DFT results

[r2SCAN+SOC] SnTa2O6 (C2/c), electrons: peak τ-scaled power factor σS²/τ at 300 K = 17 ×10¹⁰ W/(m K² s), peak τ-scaled power factor σS²/τ at 600 K = 22 ×10¹⁰ W/(m K² s), peak τ-scaled power factor σS²/τ at 900 K = 23 ×10¹⁰ W/(m K² s)
[HSE06+SOC] tetradymite-type Sb2Te2Se (#166), holes: peak τ-scaled power factor σS²/τ at 300 K = 20 ×10¹⁰ W/(m K² s), peak τ-scaled power factor σS²/τ at 600 K = 46 ×10¹⁰ W/(m K² s), peak τ-scaled power factor σS²/τ at 900 K = 70 ×10¹⁰ W/(m K² s)
[r2SCAN+SOC] SrAgScTe3 (#11), electrons (remark: The undoped crystal's own electrons and holes change the coefficient by 10 μV/K or more up to 10¹⁸ per cm³ at 600 K and up to 10¹⁹ at 900 K, and the second set's often at heavier doping and lower temperature too. Those values hang on the gap, and on giving electrons and holes the same relaxation time. r2SCAN usually makes a gap too narrow. HSE06 gives these bands a gap of 0.81 eV): peak τ-scaled power factor σS²/τ at 300 K = 4.7 ×10¹⁰ W/(m K² s), peak τ-scaled power factor σS²/τ at 600 K = 10 ×10¹⁰ W/(m K² s), peak τ-scaled power factor σS²/τ at 900 K = 16 ×10¹⁰ W/(m K² s)
[r2SCAN+SOC] Ca2ZnO3 (#71), electrons: peak τ-scaled power factor σS²/τ at 300 K = 2.5 ×10¹⁰ W/(m K² s), peak τ-scaled power factor σS²/τ at 600 K = 7.0 ×10¹⁰ W/(m K² s), peak τ-scaled power factor σS²/τ at 900 K = 13 ×10¹⁰ W/(m K² s)
[r2SCAN+SOC] RbSbO2 (#15), electrons: peak τ-scaled power factor σS²/τ at 300 K = 4.6 ×10¹⁰ W/(m K² s), peak τ-scaled power factor σS²/τ at 600 K = 12 ×10¹⁰ W/(m K² s), peak τ-scaled power factor σS²/τ at 900 K = 22 ×10¹⁰ W/(m K² s)
[r2SCAN+SOC] C2H4N8O2Rb2 (#14), holes (remark: The holes are so heavy that they may hop rather than move in bands, which the calculation assumes): peak τ-scaled power factor σS²/τ at 300 K = 9.2 ×10¹⁰ W/(m K² s), peak τ-scaled power factor σS²/τ at 600 K = 12 ×10¹⁰ W/(m K² s), peak τ-scaled power factor σS²/τ at 900 K = 13 ×10¹⁰ W/(m K² s)
[r2SCAN+SOC] SrScSi4N7 (#186), electrons: peak τ-scaled power factor σS²/τ at 300 K = 20 ×10¹⁰ W/(m K² s), peak τ-scaled power factor σS²/τ at 600 K = 49 ×10¹⁰ W/(m K² s), peak τ-scaled power factor σS²/τ at 900 K = 69 ×10¹⁰ W/(m K² s)
[HSE06+SOC] YBr3 (R-3), electrons: peak τ-scaled power factor σS²/τ at 300 K = 25 ×10¹⁰ W/(m K² s), peak τ-scaled power factor σS²/τ at 600 K = 39 ×10¹⁰ W/(m K² s), peak τ-scaled power factor σS²/τ at 900 K = 45 ×10¹⁰ W/(m K² s)